a collision-limit estimate on CCSD(T)//PBE0-D3(BJ) predicts that the gas-phase reaction Al(vinyl)3 → Al(vinyl)2 + vinyl (remark: not checked against measurements) has an upper-bound log10 k(p→∞) at 200 °C, with k in s⁻¹ of -23.2, an upper-bound log10 k(p→∞) at 300 °C, with k in s⁻¹ of -15.7 and an upper-bound log10 k(p→∞) at 400 °C, with k in s⁻¹ of -10.5. LDA predicts that polar o-Hf0.5Zr0.5O2 with 6.25% of the cations replaced by Sn (stress-free, one quasi-random Hf15Zr15Sn2O64 cell, uniform polarization reversal with the polar and spacer layers swapping roles) (remark: the same calculation in r2SCAN+rVV10 missed its lab check; another path to the same state is lower; real films switch at far lower fields) has an intrinsic switching field from the maximum slope of the energy path, forward of 18.3 MV/cm and an intrinsic coercive field from the maximum slope of the switching path, backward of 18.7 MV/cm. optB88-vdW//r²SCAN+rVV10 gives the reaction C2H2N3* + H* → triazole at a full inhibitor layer of 1,2,4-triazole (bound by triazole + OH* → C2H2N3* + H2O; 4.2 per nm²) on amorphous HfO2 with 6.7 OH/nm² (1.19 nm² cell) (remark: r2SCAN+rVV10 missed its lab check on layers' densities and losses; one patch of a glass that a learned potential made; other bonds change too) an activation energy of 1.11 eV, an E_rxn, adsorbed final state of 0.18 eV, a reaction energy to the separated products of 1.80 eV and a byproduct desorption energy, E_des of 1.63 eV. HSE06 gives Ca-Ta co-doped wurtzite AlN with 33.3% Ca and 16.7% Ta on the cation sites (stress-free, one quasi-random Al24Ca16Ta8N48 cell) (remark: the same calculation in r2SCAN+rVV10 missed its lab check) an ion-clamped dielectric constant perpendicular to c of 4.96 and an electronic contribution-only relative permittivity ε_∞,33, 3 ∥ c of 5.16. harmonic transition-state theory on r²SCAN+rVV10//rev-vdW-DF2 gives the reaction CCHCCHCO* → CHCCHC* + CO* on Rh(111) (remark: the same calculation in rev-vdW-DF2 missed its lab check on barriers; the slab's lower magnetic state isn't used) a log10(k_f/s⁻¹) at 200 °C of 4.7, a log10(k_f/s⁻¹) at 300 °C of 6.4, a log10(k_f/s⁻¹) at 400 °C of 7.6 and a log10(k_rev/s⁻¹) at 300 °C, per site at unit coverages of -0.2. B2GP-PLYP-D3(BJ)//ωB97X-D3(BJ) predicts that the gas-phase dissociation AlH2(OiPr) → AlH2 + OiPr (remark: not checked against measurements) has a bond dissociation energy D_0 of 5.05 eV. transition-state theory on HSE06-D3(BJ)//r²SCAN+rVV10 predicts that (1,3-cyclohexadiene)(p-cymene)ruthenium adsorbed on a full inhibitor layer of bis(dimethylamino)dimethylsilane (bound by SiMe2(NMe2)2 + H* → SiC4H12N* + C2H7N; 0.7 per nm²) on methylated a-SiO2 (SiOCH model) with 2.8 Si-CH3 and 1.4 OH per nm² (1.45 nm² cell) (remark: not checked against measurements; one patch of a glass that a learned potential made; the slab may have a lower form; with estimated vibrations) has an Arrhenius E_a for molecular desorption at 250 °C of 0.82 eV, a 150 °C rate constant for desorption as the intact molecule, as log10(k/s⁻¹) of 9.1, a 250 °C rate constant for desorption as the intact molecule, as log10(k/s⁻¹) of 11.0 and a 350 °C rate constant for desorption as the intact molecule, as log10(k/s⁻¹) of 12.2. B2GP-PLYP-D3(BJ)//ωB97X-D3(BJ) gives the gas-phase dissociative ionization e⁻ + SiH2(PMe3) → SiH(PMe3) + H⁺ + 2 e⁻ (remark: not checked against measurements) a thermochemical threshold at 0 K of 16.73 eV. HSE06 (partly with r²SCAN force constants) + T-matrix and Boltzmann transport predicts that a vacancy on the N sublattice of wurtzite gallium nitride (P6_3mc) (charge +3, no free-carrier scattering, averaged over directions) (remark: the same calculation in r2SCAN missed its lab check on dopants that give free carriers; the defect's scattering is probably a little low; a lower structure may have been missed; this charge state may not be the stable one) has a lattice contribution to the thermal conductivity at room temperature with 1 × 10¹⁷ defects per cm³ of 238 W m-1 K-1, a lattice component of the thermal conductivity at room temperature with 1 × 10¹⁸ defects per cm³ of 232 W m-1 K-1, a k_L (300 K, defect conc. 1e19 cm⁻³) of 193 W m-1 K-1, a lattice thermal conductivity at room temperature for a defect concentration of 1 × 10²⁰ cm⁻³ of 96.4 W m-1 K-1 and a phononic thermal conductivity at room temperature with 1 × 10²¹ defects per cubic centimetre of 32.0 W m-1 K-1. CCSD(T)//ωB97X-D3(BJ) predicts that gaseous NbF2Cl2 (name: dichlorodifluoroniobium) (remark: not checked against measurements; a ground state's spin is unsure) has an EA_adiab of 1.93 eV and a vertical detachment energy (VDE) of the anion of 2.53 eV. RPBE predicts that SiC (silicon carbide) (P6_3mc) (4H polytype, in shear on (10-10) along [0001], other stresses relaxed) has a true stress in shear at 1.4% strain of 2.18 GPa, a true stress in shear at 3.5% strain of 5.45 GPa, a true stress in shear at 7% strain of 10.8 GPa, a true stress in shear at 10.5% strain of 16.0 GPa, a true stress in shear at 14% strain of 20.9 GPa and a true stress in shear at 17.5% strain of 25.2 GPa. PBEsol on rescaled r²SCAN geometries gives an unsupported (100) film with a thickness of 0.45 nm, made of RhAl (rhodium aluminide) (Pm-3m) (3 atomic layers, both faces Al-terminated, 300 K, current along [011]) (remark: not checked against measurements; the relaxation wasn't fully converged; functionals differ widely on its moments) a ballistic conductance per unit width of 6.49 G₀/nm, a G_ballistic/A of 1.13 ×10¹⁵ S/m², an area-normalized ballistic conductance relative to bulk of 2.67, an electrical conductivity normalized to the bulk value for the same constant relaxation time of 1.66 and a majority-spin fraction of the ballistic conductance of 55 %. scalar-relativistic MP2 predicts that the isolated neutral Ne–Lu diatomic system (lowest electronic state found, relative to the separate atoms) (remark: not checked against measurements) has a two-body interaction energy at 0.6 Å separation of 560.4 eV, a two-body interaction energy at 0.7 Å separation of 315.0 eV, a two-body interaction energy at 0.8 Å separation of 185.3 eV, a two-body interaction energy at 1 Å separation of 74.37 eV, a two-body interaction energy at 1.1 Å separation of 48.78 eV and a two-body interaction energy at 1.2 Å separation of 32.06 eV. r²SCAN-D4//ωB97X-D3(BJ) predicts that gaseous Ir(dmae)2 (name: bis(2-dimethylaminoethoxo)iridium) (remark: not checked against measurements) has a vertical ionization potential of 5.71 eV and an adiabatic ionization energy of 5.53 eV. ωB97M-V//ωB97X-D3(BJ) gives the appearance of Cl⁺ from gaseous ScCl2(NCO) under electron impact (co-products: ScCl(NCO) + 2 e⁻) (remark: not checked against measurements) a thermochemical threshold at 0 K of 18.18 eV. PBE0-D3(BJ)//ωB97X-D3(BJ) predicts that the gas-phase dissociative electron attachment e⁻ + C2F3 → CF2⁻ + CF (parent molecule: trifluorovinyl radical) (remark: not checked against measurements) has a thermochemical threshold at 0 K of 2.85 eV. HSE06 predicts that an O vacancy in amorphous In-Ga oxide (In:Ga = 1:1) (180-atom sample no. 4, Fermi level at the conduction band minimum, against ½O2) (remark: a learned potential made the glass; not checked against measurements; corrected for the glass's own relaxation) has a formation energy of the most stable site plus percolation barrier for migration, charge +2 of 3.63 eV. r²SCAN+rVV10//rev-vdW-DF2 predicts that the reaction Al(dmap)Cl2* → AlCl2* + dmap* on Al-terminated θ-CuAl2(001) (dmap: 1-dimethylamino-2-propoxide) (remark: the same calculation in rev-vdW-DF2 missed its lab check) has an intrinsic activation energy of the surface step, from the adsorbed reactant of 1.89 eV and a transition-state energy relative to the gas-phase reactant of -0.01 eV. optB88-vdW//r²SCAN+rVV10 predicts that WOCl4 adsorbed on NH2/NH-terminated amorphous Si3N4 (4.3 NH2/nm², 4.3 NH/nm²) (1.16 nm² cell) (remark: not checked against measurements; includes a surface proton's move; one patch of a glass that a learned potential made; the slab has a lower form) has an E_ads of the molecule (negative = bound) of -1.97 eV. PBEsol (partly with r²SCAN force constants) + T-matrix and Boltzmann transport gives B at the Zr position in baddeleyite (zirconia) (charge -1, B relaxed off the site, like an interstitial beside a vacancy, no free-carrier scattering, 1e20 defects/cm³, averaged over directions) (remark: the same calculation in r2SCAN missed its lab check on dopants that give free carriers; the defect's scattering is probably a little low; the host's anharmonic force constants fit less well than usual) a reduction in lattice thermal conductivity at room temperature of 22 % and a 1/κ_defective − 1/κ_pristine at room temperature of 26 m K/kW. ωB97X-D3(BJ) predicts that gaseous NbOBr3⁻ (doublet, anion of: tribromooxoniobium) has a Nb-O internuclear distance of 1.692 Å, a Nb–Br distance (center to ligand) of 2.534 Å, a smallest Br–Nb–Br bond angle of 98 deg, a largest Br–Nb–Br bond angle of 111 deg, a smallest Br–Nb–O bond angle of 109 deg and a largest ∠Br–Nb–O of 117 deg. rev-vdW-DF2 gives Si2Cl6* → SiCl2SiCl3* + Cl* on the Si-terminated CoSi2(111) surface a length of the breaking Si-Cl bond in the transition state of 2.25 Å, a ν‡ (magnitude of the imaginary frequency, fixed slab) of 62 cm^-1, a q_ads(TS), net Bader charge of -0.28 e and a ZPE difference between transition state and initial state of -0.03 eV. ωB97M-V/C-PCM//B3LYP-D4 gives the aqueous cleavage of the Si-O bond of Si(OH)2-O in the ring Si(OH)2O(SiH2O)2 (a cluster model of strained SiO2) by HF with H3O⁺ (3 further explicit waters, etchant at 1 mol/L, its parts already together, associative path) (remark: this method missed its lab check; in ωB97M-V/SMD it lies below a neighboring minimum, so is no barrier from that side) a free energy of the third transition state (Si-O bond breaking) with respect to the isolated reactants at 25 °C of 39.6 kJ mol⁻¹. PBEsol predicts that the band of the torsion of CH3 bonded to Si (2 modes per cell) at the reacting site after the step C-H* + SiMe3(NMe2) → C-SiMe3* + HNMe2 on diamond(111), with one H on each top C atom (0.9 nm² cell) (remark: not checked against measurements; the product may have lower forms; less sure, as it couples to atoms that were held; rough, from few k-points) has a per-cell infrared absorption intensity summed over x and y in the surface plane of 0.2 km/mol.